At the BEEF-vdW on rescaled rev-vdW-DF2 geometries level, migration of the S atom from a deeper site toward the Al-terminated (110) surface of Al<sub>3</sub>Ta (1.4 S atoms/nm², from its most stable site 2.15 to 5 Å deep to that on the surface) (remark: not checked against measurements; metastable, as a structure with a displaced host atom lies over 1 eV lower; the saddle leads to a state with a displaced host atom; not the effective barrier, as the route passes a lower minimum that would trap the atom) shows an energy of the saddle point relative to the starting site (without zero-point energy) of 0.67 eV.
At the r2SCAN on HSE06 geometries level, Be on Ga's site next to Ti on Ga's site in beta-Ga2O3 [C2/m] (charge +1, spin 1/2, on the Ga site with 4 O at a mean 1.84 Å and the Ga site with 6 O at a mean 2.00 Å, about Cs symmetry) shows a net spin on all the Be atoms of -0.01 electrons, a net spin on all the Ga atoms of -0.02 electrons, a net spin on all the O atoms of 1.03 electrons and a net spin on all the Ti atoms of 0.00 electrons.
At the harmonic transition-state theory on optB88-vdW//rev-vdW-DF2 level, the reaction Ru(Me-amd)(CO)2* → Ru(CO)2* + Me-amd* on Al/Ru-terminated RuAl(110) (Me-amd: N,N'-dimethylacetamidinate) (remark: the same calculation in rev-vdW-DF2 missed its lab check on barriers; only an estimate, as no saddle converged) shows a log10 of the forward rate constant in s⁻¹ (200 °C) of 5.4, a log10 of the forward rate constant in s⁻¹ (300 °C) of 6.7, a log10 of the forward rate constant in s⁻¹ (400 °C) of 7.6 and a log10 of the backward rate constant in s⁻¹ (300 °C, per site at unit coverages) of 7.9.
According to HISS, Li on Zn's site next to N on O's site in InGaZnO4 [P2/m] (with its cations ordered, on the O site with 2 Ga + 2 Zn neighbours at a mean 2.03 Å, net spin 2 μB at charge +2 and 1 μB at charge +1, in a metastable form at charge +1) (remark: one charge is never the lowest (negative U); such values missed their lab check) has a relaxation energy (charge +2, from the geometry of charge +1) of 1.66 eV and a relaxation energy (charge +1, from the geometry of charge +2) of 1.65 eV.
According to HISS, interstitial H in amorphous In-Sn-Zn oxide (In:Sn:Zn = 4:1:1) (Fermi level at the conduction band minimum, against ½H2) (remark: a learned potential made the glass; not checked against measurements) has a standard deviation over sites of the formation energy (charge +1) of 0.31 eV and a standard deviation over sites of the formation energy (charge -1, counting only the hydride at -1) of 0.41 eV.
According to LC-ωPBE-D3(BJ)/SMD//B3LYP-D4, aqueous OH⁻ cleavage of the Si-Sb bond of the SiF<sub>3</sub>-SbH<sub>2</sub> cluster, a model of antimony-doped silicon (3 further explicit waters, etchant at 1 mol/L, associative path) (remark: this method missed its lab check; no saddle was found, so a constrained structure stands in for it) has a Gibbs energy of the first transition state relative to the separated reactants (Si-O forms and H transfer, 25 °C) of 35.8 kJ/mol.
At the ωB97M-V/SMD//B3LYP-D4 with no outer waters level, the formation of [Ce(SO<sub>3</sub>)(H<sub>2</sub>O)<sub>7</sub>]⁺ and H<sub>2</sub>O from [Ce(H<sub>2</sub>O)<sub>8</sub>]³⁺ and SO<sub>3</sub>²⁻ in aqueous solution (ligand, in any protonation state: sulfite) (remark: this method missed its lab check; the method's mean absolute error on like measurements is 9.3 log units) shows a log10 of the binding constant at 25 °C of 16.9 and a standard Gibbs energy of reaction at 25 °C of -96.3 kJ/mol.
According to r2SCAN + T-matrix and Boltzmann transport, gallium-site bismuth in GaN (charge +2, no free-carrier scattering, 1e20 defects/cm³, 300 K, relaxation-time approximation) (remark: this method missed its lab check on dopants that give free carriers; the defect's scattering is probably a little low) has a phonon frequency (below which 50% of the heat is carried) of 2.0 THz and a phonon mean free path (below which 50% of the heat is carried) of 360 nm.
At the DFT-HSE06 level, V_Ga near the Al<sub>2</sub>SiO<sub>5</sub>/GaN(0001) interface (0.8 Å into the GaN from interface 1, the Ga face, (0001), of GaN against Al2SiO5, at a site bonded to 3 N + 1 O) (remark: one site in one model; this method missed its lab check) shows a vertical level above valence band of GaN (charge -2 to -3) of 3.35 eV, a relaxation energy after the vertical transition (charge -2 to -3) of 0.77 eV, a vertical level above valence band of GaN (charge -3 to -2) of 1.92 eV, a relaxation energy after the vertical transition (charge -3 to -2) of 0.66 eV and a mass-weighted displacement ΔQ between the charge states (-2/-3) of 1.9 amu^½ Å.
At the r2SCAN+rVV10//rev-vdW-DF2 level, Rh(acac)3* → Rh(CH<sub>3</sub>C(O)CHC(CH<sub>2</sub>)O)(acac)2* + H* on Rh(211) with 10.1 H nm⁻² preadsorbed (1.78 nm² cell, acac: acetylacetonate) (remark: the same calculation in rev-vdW-DF2 missed its lab check on clean surfaces' barriers; the slab's lower magnetic state isn't used) shows an activation barrier from the adsorbed reactant of 0.60 eV and an energy of the transition state less that on the clean surface, both relative to the gas of 1.01 eV.
At the transition-state theory on HSE06-D3(BJ)//r2SCAN+rVV10 level, the reaction SiCl3* → SiCl2* + Cl* (further dissociation; following Si2Cl6 → SiCl3* + SiCl3*; the grafted Si is bonded to one Si of the surface; SiCl3 = trichlorosilyl) on bare Si(100), with buckled dimers (p(2×2)) (1.18 nm² cell) (remark: not checked against measurements; the path was followed in a higher electronic state) shows a log10 of the rate constant of crossing the barrier in s⁻¹ (100 °C) of 2.6, a log10 of the rate constant of crossing the barrier in s⁻¹ (200 °C) of 4.9, a log10 of the rate constant of crossing the barrier in s⁻¹ (300 °C) of 6.3 and a log10 of the rate constant of crossing the barrier in s⁻¹ (400 °C) of 7.4.
At the transition-state theory on RPBE with r2SCAN+rVV10's prefactor level, a single Na atom adsorbed on Ir(100) (remark: the same calculation in r2SCAN+rVV10 missed its lab check on barriers) shows a rate per path of hopping in the easiest direction (25 °C) of 1.3e+10 s⁻¹ and a rate per path of hopping in the easiest direction (100 °C) of 3.7e+10 s⁻¹.
At the DFT-PBEsol level, the band of the bend of OH bonded to Si (mixed with the Si-O stretch of OH bonded to Si; the lower in wavenumber of 2 such; one mode per cell) at the reacting site after the step O-H* + SiMe3(OMe) → O-SiMe2(OMe)* + CH4 on α-cristobalite SiO<sub>2</sub>(101) with a single-silanol density of 4.9 nm⁻² (1.6 nm² cell) (remark: not checked against measurements; the product may have lower forms; rough, from few k-points) shows an infrared intensity (per cell, summed over both in-plane directions) of 7.3 km/mol.
At the DFT-r2SCAN level, the 108 O atoms in amorphous In-Ga oxide (In:Ga = 1:2) (defect-free, quenched sample 3) (remark: not checked against measurements; a learned potential made the glass) shows a standard deviation over atoms of the initial-state O 1s shift of 0.41 eV, a lowest initial-state O 1s binding-energy shift (relative to their mean) of -0.81 eV and a highest initial-state O 1s binding-energy shift (relative to their mean) of 1.06 eV.
At the DFT-r2SCAN level, a V_O–2H complex near the interface of SiO<sub>2</sub> on the polar GaN faces (0.7 Å into the amorphous SiO2 from interface 1, the Ga face, (0001), of GaN against SiO2) (remark: one site in one model; shallow levels aren't counted) shows a stable charge with the Fermi level at the VBM of GaN of 2 e and a stable charge with the Fermi level at the CBM of GaN of 0.00 e.
At the DFT-r2SCAN level, Ga on Zr's site next to interstitial F in monoclinic ZrO2 [P21/c] (charge -2, on the O site with 3 Zr at 2.05 to 2.16 Å, atom: O with 1 Ga at 1.91 Å, 2 Zr at 2.07 to 2.08 Å and 1 F at 2.38 Å, 1.9 Å from the defect) shows a Bader charge of O (ground state) of -1.28 e and a change in the Bader charge of O (from the perfect crystal) of 0.02 e.